Calculations on IrRhScY (F-43m, #216) with r2SCAN yield a B0 of 144 GPa.
Calculations on Mg3La2Ca (P4/mmm, #123) with r2SCAN yield a color coordinate L* of 82, an a* value of -1, a yellowness (b*) of 3 and a chroma (C*ab) of 3.
Calculations on strontium aluminate (Pnma, #62) with r2SCAN yield an average Bader volume per Sr atom of 13.5 Å³, an average Bader volume per Al atom of 3.4 Å³ and an average Bader volume per O atom of 12.7 Å³.
Calculations on In3Zr4Sc2C3 (C2/c, #15) with r2SCAN yield an average Bader volume per Sc atom of 11.1 Å³, an average Bader volume per Zr atom of 14.8 Å³, an average Bader volume per In atom of 30.7 Å³ and an average Bader volume per C atom of 15.9 Å³.
Calculations on GaCo2La (R-3m, #166) with r2SCAN yield a La 5d partial density of states at the Fermi level per eV per La atom of 0.47, a La 4f partial density of states at the Fermi level per eV per La atom of 0.048, a Co 3d partial density of states at the Fermi level per eV per Co atom of 0.48, a Ga 4s partial density of states at the Fermi level per eV per Ga atom of 0.013 and a Ga 4p partial density of states at the Fermi level per eV per Ga atom of 0.23.
With r2SCAN shifted to the HSE06 gap, we obtain for K4AtO5 (I4) an index of refraction at 589 nm for light polarized perpendicular to the c-axis of 2.00 and a refractive index n in the crystallographic c direction at λ = 589 nm of 1.63.
With r2SCAN, we obtain for LaCu3 (Pmmn) an occupation n_5d per La atom of 2.4, a mean energy of the filled lanthanum 5d states measured from the Fermi level of -2.20 eV, an occupation n_4f per La atom of 0.2, a mean energy of the filled lanthanum 4f states measured from the Fermi level of -2.12 eV, an occupation n_3d per Cu atom of 9.7 and a mean energy of the filled copper 3d states measured from the Fermi level of -3.21 eV.
With r2SCAN, we obtain for PbRb2P2O7 (C2/c, #15) an electron effective mass m* along a direction tilted 6° from the reciprocal axis a* of 0.85 m_0, an effective mass of electrons along the crystallographic b axis of 1.1 m_0 and a me* (6° from [001]) of 3.3 m_0.